monoclinic Br4GeLa4Si (P2/m) was studied in HSE06+D3(BJ) (remark: doubtful: it includes the strain energy of another functional's geometry), where its energy of mixing from La2SiBr2 and La2GeBr2 in the R-3m structure equals -0.024 meV/atom.